{"compound": "Zr3MoPt2Si3", "space_group": "#38", "method": "PBEsol", "near-Fermi-level density of states (DOS, window half-width ≈ 0.2 eV) [states/eV per atom]": 0.307, "G_VRH [GPa]": 102.7, "Hill-averaged Young's modulus [GPa]": 262.6, "Poisson's ratio (Hill)": 0.278, "isotropic aggregate VP [km/s]": 5.897, "S-wave velocity of the polycrystalline material [km/s]": 3.268}
{"compound": "RuGa2", "space_group": "#123", "method": "HSE06", "calculated bandgap energy [eV]": 0.00, "experiment": "RuGa2 (Fddd): band gap 0.42 eV"}
{"compound": "Fe2Co4NiPtB4", "space_group": "#38", "method": "AM05", "net spin moment [μ_B/atom]": 0.74}
{"compound": "CaMg2Au2", "space_group": "#139", "method": "HSE06", "compression modulus [GPa]": 57}
{"compound": "Cu3AsSe4", "space_group": "I-42m", "system": "-0.8% uniaxial strain along [001]", "method": "PET-OMAD-S (machine-learned potential)", "strain energy per atom [meV/atom]": 0.143, "uniaxial stress (tension positive) [GPa]": -0.277}
{"compound": "TaZnGe2", "space_group": "#123", "method": "MS1", "near-Fermi-level density of states (DOS, window half-width ≈ 0.2 eV) [states/eV per atom]": 0.417, "mean Fermi velocity ⟨vF⟩ [10⁵ m/s]": 8.015}
{"compound": "SrAlPd2Ga", "space_group": "#119", "method": "PBEsol", "lowest zone-center optical phonon frequency (negative if imaginary) [1/cm]": 98.68, "phonon contribution to the basal-plane electrical resistivity at room temperature [μΩ-cm]": 9.874, "ρph(300 K) along c [μΩ-cm]": 28.87, "electron-phonon coupling parameter": 0.405, "electron MFP at room temperature [nm]": 9.011}
{"compound": "Ir2ZnGe", "space_group": "#123", "method": "r2SCAN", "remark": "doubtful", "mean Fermi velocity ⟨vF⟩ [10⁵ m/s]": 3.474}
{"compound": "Mg2TiZn6", "space_group": "#191", "method": "SevenNet-l3i5 (machine-learned potential)", "lowest zone-center optical phonon frequency (negative if imaginary) [1/cm]": 53.84}
{"compound": "ordered WSi0.5Ge0.5", "space_group": "#65", "method": "LDA (VWN)", "near-Fermi-level density of states (DOS, window half-width ≈ 0.2 eV) [states/eV per atom]": 0.686, "mean Fermi velocity ⟨vF⟩ [10⁵ m/s]": 6.436}
{"compound": "Sc3GaN4", "space_group": "Cmmm", "method": "HSE06", "calculated direct gap Eg,dir [eV]": 1.569}
{"compound": "Cd5S2Se3", "space_group": "R3m", "system": "-0.5% biaxial strain in the (0001) plane", "method": "PET-OMat-S (machine-learned potential)", "lowest zone-center optical phonon frequency (negative if imaginary) [1/cm]": 25.71}